First-principles data

Formula & Symmetry & Theory & Result \\
\hline
Na2Cd2SSe2 & C2/m & r²SCAN & lowest zone-center optical phonon frequency (negative if imaginary) 53.67 cm^-1; mean clamped-ion dielectric constant 4.868; n$_∞$ (orientational average) 2.206 \\
Mg$_4$Rh$_3$Cu & R-3m & PBEsol & lowest zone-center optical phonon frequency (negative if imaginary) 99.70 cm^-1; ρ$_{ph}$(300 K) in the ab plane 7.377 μΩ-cm; 300 K lattice-scattering resistivity along c 7.662 μΩ-cm; electron-phonon coupling constant λ 0.159; mean free path l$_e$ of conduction electrons at 300 K 20.61 nm \\